Formula	Symmetry	System	Theory	Remark	Result
ScGa3Al2N6	P-4m2	neutral oxygen interstitial (O_i), 48-atom supercell, referenced to the pure elements	PBEsol	-	defect formation energy -0.40 eV
Cr3N (11-20) surface	P6322	thickness t = 6.9 Å	HSE12s	-	calculated band gap Eg 0.00 eV
Zr4Nb2C3N3	C2/m	W substituting for Zr, 1 in 12	vdW-DF3-opt1	doubtful: it includes the strain energy of another functional's geometry	substitution energy E_sub 3.11 eV
Ba2Ta2O7 (110) surface	C2/m	thickness t = 6.2 Å	HSE06	-	calculated band gap Eg 5.24 eV
Pd5Al2 (001) surface	C2/c	thickness t = 10.7 Å	PBEsol	-	work function φ 4.69 eV
Cd2ZnS2Te	Imm2	(010) surface, 4.2 Å film	HSE12+SOC	-	IP 5.51 eV
GaAlSe3	Cmc21	sheet, 2 layers	HISS+SOC	-	electron affinity (EA) 3.78 eV
Fe2Pd6Cu	Fmmm	(100) surface, 5.8 Å film	r²SCAN	doubtful	spin polarisation of the electronic states near the Fermi level -39.88 %
Tl2PtCl5Br	I4mm	neutral Br vacancy, 36-atom cell, from the pure elements	HSE06	-	defect formation energy 1.22 eV
Ti2TaGe6	C222	Ga substituting for Ge (next to 5 Ge, 1 Ta and 4 Ti), 1 in 24	optB88-vdW	-	density of states within about 0.4 eV of the Fermi energy 0.389 states/eV per atom
Ti8AlSb2	C2/m	-	MS-PBEl	-	calculated band gap Eg 0.00 eV
YNiSn	P31m	-	r²SCAN+rVV10	-	density of states within about 0.4 eV of the Fermi energy 0.405 states/eV per atom